Computed values

Compound, Case, Functional, Remark, "Nitrogen-gallium distance in the transition-state geometry, for the bond that forms [Å]", "Gallium-fluorine distance in the transition-state geometry, for the bond that forms [Å]", Ga-N separation at the saddle point (bond broken in the reaction) [Å], Lower bound for the TS imaginary mode (magnitude) [cm⁻¹]
fivefold site on the (01-12) surface of GaF3, "ligand transfer F* + Ga(NMe2)3 → NMe2* + GaF(NMe2)2, which hands NMe2 to a top Ga atom (originally bonded to 5 F), in-plane supercell area: 2.01 nm2", r²SCAN+rVV10, the saddle may be that of another motion, 1.90, 1.86, 3.45, 46